PBE+D3 run on spinel silver(I) tungstate (remark: D3 may have made this false) finished: ΔEf = -1.22 eV/atom; vs expt.: Ag2WO4 (phase not stated): formation enthalpy = -221.2 kcal/mol, or -1.37 eV/atom (298 K)